Computed values

In3GaTe2Se2, sheet; DFT (PBEsol); directional harmonic mean hole mass ⟨1/m_h*⟩⁻¹ 0.235 m0
Mg5Zn2O7 in C2/m; DFT (PBEsol); directional harmonic mean hole mass ⟨1/m_h*⟩⁻¹ 2.149 m0; Voigt–Reuss–Hill shear modulus 105.5 GPa; E_VRH 261.0 GPa; Poisson's ratio ν_H in the Hill approximation 0.237; longitudinal sound speed in the polycrystalline material 8.181 km/s
Li2ZnSnS4 in I-4; DFT (PBE); directional harmonic mean hole mass ⟨1/m_h*⟩⁻¹ 0.609 m0
lead zirconate in Amm2, uniaxially strained by -2.4% along [100]; r2SCAN meta-GGA; directional harmonic mean hole mass ⟨1/m_h*⟩⁻¹ 0.594 m0
C5Si in P3m1; PBE+D3(BJ); directional harmonic mean hole mass ⟨1/m_h*⟩⁻¹ 0.533 m0
orthorhombic magnesium silicon nitride in Pna21, under biaxial strain of +1% in the (010) plane, other dimensions fixed; DFT (PBE); directional harmonic mean hole mass ⟨1/m_h*⟩⁻¹ 1.458 m0; energy relative to the unstrained structure 2.432 meV/atom; mean in-plane stress (negative in compression) 3.720 GPa
Ge2ZrTiO6 in I4mm; r2SCAN meta-GGA; directional harmonic mean hole mass ⟨1/m_h*⟩⁻¹ 0.678 m0
ScGaAl2Sb4 in Cm; r2SCAN meta-GGA; directional harmonic mean hole mass ⟨1/m_h*⟩⁻¹ 0.376 m0